Simulation summary

1. layered hexagonal (held flat) AlN with In on 8.33% of the cation sites, clamped to the wurtzite phase's (0001) plane at 0% biaxial strain, one quasi-random Al44In4N48 cell: r2SCAN+rVV10 (remark: not checked against measurements) ΔE vs. wurtzite film 473.1 meV per formula unit
2. uncovered (111) face of copper, C atom (bonded to 3 H and Al; one of 2 alike) of intact adsorbed AlMe2Cl, adsorbate coverage of 1.14 per nm²: PBEsol ΔSCF on r2SCAN+rVV10 geometries (remark: not checked against measurements) C 1s CLS (reference: C bonded to 3 H and Al in AlMe2Cl gas, WF of the adsorbate-free surface added) -2.22 eV
3. monoclinic hafnia, boron interstitial (B<sub>i</sub>), charge +2, spin 1/2, about C1 symmetry, nucleus: O with 1 B at 1.48 Å and 3 Hf at 2.20 to 2.26 Å, 1.48 Å from the atom with the most spin: DD-PBE0 on HSE06 geometries (remark: this charge is never the stable one) ¹⁷O isotropic hyperfine coupling constant -16.2 MHz, ¹⁷O anisotropic HFCC A<sub>aniso</sub> (A∥ = A<sub>iso</sub> + 2A_aniso) -6.06 MHz, C<sub>Q</sub>(¹⁷O) -3.12 MHz, atomic spin population (Voronoi partitioning) 0.039 electrons
4. gaseous VBr4: PBE0-D3(BJ) dipole moment 0.00 D, energy of the highest occupied molecular orbital -7.74 eV, calculated HOMO/LUMO gap, ΔE<sub>H</sub>-L 3.05 eV, zero-point correction 10.7 kJ mol⁻¹, standard molar entropy at 298 K 400 J/(mol K), harmonic IR peak position of the most intense band 378 cm-1
5. sphalerite-type GaN with Mg and Ti occupying 12.5% and 12.5% of the cation sublattice, respectively, zero stress, one Ga<sub>36</sub>Mg<sub>6</sub>Ti<sub>6</sub>N<sub>48</sub> special quasirandom structure (SQS): HSE06 on r2SCAN+rVV10 geometries (remark: not checked against measurements) ΔE relative to wurtzite 7.1 meV per formula unit
6. am-Ga<sub>2</sub>O<sub>3</sub>, O atom (bonded to 3 Ga; 3.09 Å from the defect) at an O vacancy holding one H (charge -1; as H on metal; the missing O was bonded to 3 Ga; nearest metals Ga at 1.1 Å, Ga at 1.6 Å, Ga at 2.5 Å, Ga at 3.1 Å and Ga at 3.4 Å): r2SCAN meta-GGA (remark: such values missed their lab check; a learned potential made the glass; metals trap two of the electrons, and in HSE06 such forms are almost never as stable as charge +1) C_Q(¹⁷O) 5.71 MHz, quadrupolar asymmetry 0.27
7. HfCl<sub>4</sub> on the clean Ta-terminated (0001) surface of θ-TaN, coverage 1.12 per nm², reacted: split into HfCl2 (on Ta) and 2 × Cl (on Ta), 2 Hf-Cl bonds opened: vdW-DF2 (remark: the same calculation in r2SCAN+rVV10 missed its lab check; the surface is metastable, as it has a lower form; other products may be lower) reactive adsorption energy from the gas (negative if exothermic) -2.41 eV
8. one N atom replacing one O atom in a-InGaZnO<sub>4</sub>, at an O site originally bonded to Ga at 1.92 Å, Zn at 2.00 Å, Ga at 2.11 Å, In at 2.25 Å: HISS (remark: a learned potential made the glass; not checked against measurements, and a related check on crystals missed; a single hole may be bound too weakly; one site in one model) (0/1+) CTL below the CBM 1.37 eV, (1-/0) CTL below the CBM 1.48 eV, (0/1+) CTL above the VBM 1.94 eV, (1-/0) CTL above the VBM 1.84 eV
9. an O vacancy with added H and F near the interface of amorphous Al2O3 on amorphous In3GaZn2O8, 0.4 Å into the amorphous Al2O3 from interface 1: HISS (remark: one site in one model; a lower structure may be missing; not checked against measurements) passivation reaction energy, atom exchange with H<sub>2</sub> and F<sub>2</sub> molecules, negative for an exothermic reaction, with the Fermi level at mid-gap of amorphous In<sub>3</sub>GaZn<sub>2</sub>O<sub>8</sub> -4.70 eV, passivation reaction energy (negative if exothermic) from HF (Fermi level at mid-gap of amorphous In3GaZn2O8) -1.66 eV
10. amorphous WO<sub>3</sub> with 4.1 OH/nm² (model of the native oxide on W), reaction O-H* + MoO2Cl2 → O-MoO2Cl* + HCl at a full inhibitor layer of acetic acid (bound by AcOH + OH* → C2H3O2* + H2O; 3.4 per nm²), supercell area 1.46 nm², p<sub>gas</sub> = 10 Pa: transition-state theory on rev-vdW-DF2//r2SCAN+rVV10 (remark: not checked against measurements; an unconfirmed saddle; one patch of a glass that a learned potential made; with estimated vibrations) Arrhenius activation energy of the reaction from the adsorbed state at 400 °C 1.49 eV, log10[k(400 °C)/s⁻¹] for the adsorbed precursor state reacting 2.0, log10 of the reverse rate constant in s⁻¹ at 400 °C 8.1, log10 of the reaction probability at 400 °C -11.0
11. a-InZnO (In:Zn = 5:1), O atom (neighbours In at 2.05 Å (which has 5 O), In at 2.10 Å (6 O), In at 2.19 Å (6 O); H at 2.28 Å; 2.28 Å from the defect) at interstitial H (charge -1; as H on metal; nearest metals In at 1.9 Å, In at 2.0 Å, In at 2.2 Å, In at 3.2 Å and Zn at 3.3 Å): HSE06 on r2SCAN geometries (remark: such values missed their lab check; a learned potential made the glass; usually not the lowest form at this charge; the sign means little, as η is near 1) C_Q(¹⁷O) 2.74 MHz, quadrupolar asymmetry 0.92
12. bond scission in a free Si(NH<sub>2</sub>)<sub>2</sub> molecule to form Si(NH<sub>2</sub>) and NH<sub>2</sub>: B2GP-PLYP-D3(BJ)//ωB97X-D3(BJ) (remark: not checked against measurements) 0 K bond dissociation energy 4.22 eV